crystal; symmetry; functional; result
Ba4Zr3TiO12; P4/mmm; r2SCAN shifted to the HSE06 gap; "long-wavelength refractive index 2.09; electronic part of the relative permittivity (ε_el) 4.38; real refractive index (589 nm) 2.15; long-wavelength refractive-index anisotropy 0.006; birefringence at a wavelength of 589 nm 0.004; Abbe number 27"
KTlOsF6; C2; r2SCAN shifted to the HSE06 gap; "long-wavelength refractive index 1.57; electronic part of the relative permittivity (ε_el) 2.46; real refractive index (589 nm) 1.61; long-wavelength refractive-index anisotropy 0.011; birefringence at a wavelength of 589 nm 0.016; energy at which direct absorption first reaches 1 per micrometre 2.32 eV"
Ca3NF3; Pm-3m; r2SCAN shifted to the HSE06 gap; "long-wavelength refractive index 1.75; electronic part of the relative permittivity (ε_el) 3.05; real refractive index (589 nm) 1.80; Abbe number 17; energy at which direct absorption first reaches 1 per micrometre 3.45 eV; calculated onset energy in excess of the band gap E_g 0.08 eV"
CaAgBiS3; P21/m; r2SCAN shifted to the HSE06 gap; "long-wavelength refractive index 2.85; electronic part of the relative permittivity (ε_el) 8.10; real refractive index (589 nm) 3.18; long-wavelength refractive-index anisotropy 0.109; birefringence at a wavelength of 589 nm 0.177; energy at which direct absorption first reaches 1 per micrometre 2.53 eV"
NaIn2PaBr8; P2/m; r2SCAN+rVV10 shifted to the HSE06 gap; "long-wavelength refractive index 2.17; electronic part of the relative permittivity (ε_el) 4.71; real refractive index (589 nm) 2.38; long-wavelength refractive-index anisotropy 0.201; birefringence at a wavelength of 589 nm 0.474; energy at which direct absorption first reaches 1 per micrometre 1.55 eV"
K2ZnSnF6; R-3; r2SCAN shifted to the HSE06 gap; "long-wavelength refractive index 1.63; electronic part of the relative permittivity (ε_el) 2.67; real refractive index (589 nm) 1.67; long-wavelength refractive-index anisotropy 0.001; birefringence at a wavelength of 589 nm 0.007; Abbe number 25"
Li2AgBrCl2; Cmc21; r2SCAN shifted to the HSE06 gap; "long-wavelength refractive index 1.72; electronic part of the relative permittivity (ε_el) 2.95; real refractive index (589 nm) 1.75; long-wavelength refractive-index anisotropy 0.018; birefringence at a wavelength of 589 nm 0.023; Abbe number 36"
C6H24F2N12O10P2; P1; r2SCAN+rVV10 shifted to the HSE06 gap; "long-wavelength refractive index 1.59; electronic part of the relative permittivity (ε_el) 2.53; real refractive index (589 nm) 1.61; long-wavelength refractive-index anisotropy 0.199; birefringence at a wavelength of 589 nm 0.211; Abbe number 50"